DFT results

formula; case; theory; remark; result
Ru(0001), with a quarter layer of O in hcp hollows (2×2); "surface Ru atom (bonded to 9 Ru, and to O of the adsorbate; 1.2 Å below the adsorbate-free surface's top heavy atom) beside intact adsorbed Si(nPr)(OMe)3, coverage 0.57 per nm²"; r²SCAN on r²SCAN+rVV10 geometries; -; "Bader charge of Ru (ground state) 0.12 e; Bader charge of Ru (with the core hole, counting its charge) -0.16 e"
α-cristobalite SiO2(101) with a surface Si–CH3 density of 4.9 nm⁻²; "Ru atom (in O4Ru; bonded to 4 O) of reacted RuO4 (turned into CH3O4Ru (with CH3 from the slab, on Si)), at a coverage of 0.61/nm²"; r²SCAN on r²SCAN+rVV10 geometries; other products may be lower; Bader charge of Ru (ground state) 1.91 e